{"formula": "HfFeIr2", "sg": "P4/mmm", "xc": "HSE", "remark": "doubtful: the cell isn't fully relaxed", "net moment [μB per atom]": 0.95}
{"formula": "UNi5Al2", "sg": "I4/mmm", "xc": "r²SCAN", "net moment [μB per atom]": 0.23}
{"formula": "KVS2O8", "sg": "C2/m", "xc": "sX-LDA", "net moment [μB per atom]": 0.17}
{"formula": "FeBaSbO₆", "sg": "P312, no. 149", "xc": "AM05", "net moment [μB per atom]": 0.33}
{"formula": "Al₃Np", "sg": "Pm3̄m, no. 221", "case": "uniaxially strained by +1.5% along [110]", "xc": "LDA+SOC", "remark": "not the ground state", "net moment [μB per atom]": 0.80}
{"formula": "BaSrMnZn2As2O2", "sg": "I4mm", "case": "+1% biaxial strain in the (001) plane", "xc": "GGA-PBEsol", "net moment [μB per atom]": 0.51}
{"formula": "AlCoIrMn", "sg": "P4/nmm, no. 129", "xc": "r2SCAN+SOC", "net moment [μB per atom]": 1.12}
{"formula": "AlFe₂Ti", "sg": "P4/mmm, no. 123", "case": "(100)-plane biaxial strain: -2.25%, cell clamped out of plane", "xc": "vdW-DF2", "net moment [μB per atom]": 0.02, "measured": "unstrained AlFe2Ti (phase not stated): saturation moment per atom = 0.0275 μB (4.2 K)"}
{"formula": "Pd₄FeSi₂", "sg": "R3̄m, no. 166", "xc": "BLYP", "net moment [μB per atom]": 0.39}
{"formula": "LaNd2SnO", "sg": "P4/mmm", "case": "+2% biaxial strain in the (001) plane", "xc": "DFT-LDA", "net moment [μB per atom]": 1.55}
{"formula": "AlNiCo₂", "sg": "Fm3̄m, no. 225", "case": "uniaxially strained by +1.6% along [111]", "xc": "LDA (VWN)", "net moment [μB per atom]": 0.55}
{"formula": "CdCrO₂", "sg": "R3̄m, no. 166", "xc": "TM", "net moment [μB per atom]": 0.63}
{"formula": "epsilon-cobalt", "sg": "P4₁32, no. 213", "case": "-4.5% isotropic strain within the (110) plane", "xc": "r²SCAN", "net moment [μB per atom]": 1.79, "measured": "unstrained Co (P63/mmc): saturation moment per atom = 1.72 μB (from saturation magnetisation)"}
{"formula": "FeBaSeO₆", "sg": "C2, no. 5", "case": "↑↑ spin arrangement", "xc": "r²SCAN", "net moment [μB per atom]": 0.22}
{"formula": "Mn3Co", "sg": "Immm", "xc": "GGA-PBEsol", "net moment [μB per atom]": 1.27}
{"formula": "Ni₅PdPtCo", "sg": "P4/mmm, no. 123", "case": "uniaxially strained by -1% along [110]", "xc": "r²SCAN", "net moment [μB per atom]": 0.77}
{"formula": "NiPdFe", "sg": "I4mm, no. 107", "xc": "HISS", "remark": "doubtful: it relaxed to a cell whose proportions differ from the given one's by over 8%", "net moment [μB per atom]": 1.55}
{"formula": "PtFeBa₂O₆", "sg": "Fm3̄m, no. 225", "case": "+1.6% isotropic strain within the (110) plane", "xc": "GGA-PBEsol", "net moment [μB per atom]": 0.54}
{"formula": "Mn₄KAs₃", "sg": "P4/mmm, no. 123", "xc": "HSE", "net moment [μB per atom]": 2.38}
{"formula": "Fe4PtNi", "sg": "Cmmm", "case": "-1.6% biaxial strain in the (001) plane", "xc": "r²SCAN", "net moment [μB per atom]": 2.06}
{"formula": "chromium mononitride (CrN)", "sg": "I4/mmm, no. 139", "case": "-2% isotropic strain within the (110) plane", "xc": "GGA-PBEsol", "net moment [μB per atom]": 0.00}
{"formula": "NiCuRb₂Cl₆", "sg": "P3̄m1, no. 164", "xc": "r²SCAN", "remark": "doubtful", "net moment [μB per atom]": 0.30}
{"formula": "ScIrFeB2", "sg": "I-4m2", "xc": "HSE", "net moment [μB per atom]": 0.50}
{"formula": "ordered Co₃Al₀.₅Ga₀.₅Si₂", "sg": "P6/mmm, no. 191", "xc": "DFT-LDA", "remark": "doubtful", "net moment [μB per atom]": 0.00}